First-principles data

At the PET-OMat-S (machine-learned potential) level, a neutral N antisite on the C site in trigonal Ti3CN2 (P-3m1) (24-atom cell, μ_i = μ_i(pure element)) shows a defect formation enthalpy ΔH_f of -1.72 eV.

At the vdW-DF2 level, a neutral N interstitial defect in hexagonal Ta4ZnSiC2 (P-6m2) (32-atom cell, μ_i = μ_i(pure element)) (remark: doubtful: it includes the strain energy of another functional's geometry) shows a defect formation enthalpy ΔH_f of -0.39 eV.

At the MACE-MPA-0 (machine-learned potential) level, neutral interstitial O in rhombohedral LaGaSc2O6 (R3) (40-atom cell, μ_i = μ_i(pure element)) shows a defect formation enthalpy ΔH_f of 0.88 eV.

At the PBEsol level, a neutral vacancy on the N sublattice in tetragonal Ge2SiN4 (I-42d) (28-atom cell, μ_i = μ_i(pure element)) shows a defect formation enthalpy ΔH_f of 3.42 eV.